First-principles data

| crystal | symmetry | system | functional | remark | electron effective mass [electron masses] |
|---|---|---|---|---|---|
| ordered Sn0.75Ge0.25Se | Pm | under biaxial strain of +1% in the (001) plane, other dimensions fixed | r2SCAN+rVV10 | - | 0.30 |
| Cs2CdSnBr5Cl | Amm2 | on the lattice of Cs2PbSnBr5Cl | PBE+D3 | - | 0.30 |
| Li4Cl3Br | C2/m | +2.4% biaxial strain in the (010) plane, other dimensions held | r2SCAN | - | 0.46 |
| Na6O2BrI | P4/mmm | - | PBE+D3(BJ) | - | 0.29 |
| BaTeF6 | Fdd2 | -2% uniaxial strain along [010] | PBEsol | - | 3.13 |
| yttrium oxide | R-3c | ε_biax = -0.75% in the (0001) plane | PBEsol | - | 0.47 |
| ordered WS0.5Se1.5 | - | two-dimensional (2D) nanosheet, +3% in-plane uniaxial strain perpendicular to the shortest lattice vector, other dimensions fixed | PBEsol | - | 0.29 |
| O6PbSrZr2 | R3m | lattice parameters set to PbCaZr2O6 values | PBEsol | - | 0.46 |
| ordered In0.125Ga0.875P | P3m1 | under biaxial strain of +3% in the (0001) plane, other dimensions fixed | LDA | - | 0.16 |
| ordered Mg0.5Zn0.5GeO3 | R3 | -1.2% uniaxial strain parallel to [11-20] | PBEsol | - | 0.28 |
| ordered Mg0.125Zn0.875S0.75Se0.25 | P3m1 | - | r2SCAN+rVV10 | - | 0.18 |
| ordered Ba0.5Sr0.5Hf0.5Ti0.5O3 | Pmmm | +1.5% uniaxial strain parallel to [001] | PBE | doubtful: the result may have an error that comes from the set-up or the analysis | 0.68 |
| ordered Sn0.25Ge0.75S | Pm | - | PBE | doubtful | 0.25 |
| NiN6H12O4 | C2/m | +2.4% uniaxial strain along [010] | rev-vdW-DF2 | doubtful | 5.59 |
| Cu7InO4 | C2/m | ε_biax = +2.4% in the (001) plane | PBE | doubtful | 0.30 |
| M'-type yttrium tantalate | - | ε_biax = +1.5% in the (100) plane | PBEsol | doubtful | 1.78 |
| MgO2Sn | Pm | at p = 7.5 GPa | optB88-vdW | - | 0.51 |
| Li2O6SbV | P4/m | - | PBE | - | 0.38 |
| SnSSe | C2/m | +1% uniaxial strain along [010], other dimensions held | r2SCAN+rVV10 | - | 0.35 |
| CdMoO6Se | - | two-dimensional (2D) nanosheet | rSCAN | - | 2.18 |
| BaPbTiSnO6 | P4/nmm | - | PBEsol | doubtful | 0.45 |
| Ga3Al2P5 | I-4m2 | on the lattice of Ga3Al2As5 | LAK | - | 0.14 |
| CsRbGe2I6 | P4/mmm | - | PBE | - | 0.07 |
| ordered InGa0.5Al0.5O3 | Cm | - | PBE+D3(BJ) | - | 0.22 |